Simulation summary

| crystal | symmetry | system | method | remark | result |
|---|---|---|---|---|---|
| ErZnAsO | P4/nmm | (102) surface | DFT (r2SCAN) | on (102), next to Er and O | dissociation barrier of adsorbed H$_{2}$ (r2SCAN) 0.78 eV; r2SCAN activation energy for H$_{2}$ dissociation from the gas phase 0.642 eV; H$_{2}$ dissociated-state energy with the fragments next to each other (r2SCAN meta-GGA) 0.63 eV; r2SCAN saddle-point energy for H$_{2}$ dissociation 0.64 eV |
| Mg7Sn3O2 | Cmmm | - | DFT (r2SCAN) | - | volumetric mass density 4.34 g/cm³; energy relative to competing phases 242 meV per atom; cohesive energy per atom 3.20 eV/atom; density of states at the Fermi energy 0.22 per eV per atom |
| Hf$_{2}$Si | I4/mcm | - | r2SCAN+rVV10 | - | net magnetic moment μ 0.00 μB per atom |
| FeMoO4 | P-1 | - | r2SCAN+rVV10 | - | elastic shear modulus 34 GPa; modulus of elasticity 90 GPa |
| Mn$_{16}$PdCr$_{7}$O$_{32}$ | P$\bar{1}$ | - | hybrid DFT (HSE06) | - | volume per atom 10.9 Å^3/atom |
| Ba$_{2}$InSbO$_{6}$ | Fm$\bar{3}$m | - | DFT (r2SCAN) | - | B$_{0}$ 149 GPa |
| Sr2FeWO6 | P21/c | - | hybrid DFT (HSE06) | - | ΔH$_{f}$ -2.54 eV/atom |
| Ba$_{3}$SnP$_{3}$ | P2$_{1}$/c | - | r2SCAN+rVV10 | - | min. optical phonon freq. (Γ point) 37 cm-1; maximum zone-center phonon frequency with LO-TO splitting 339 cm-1 |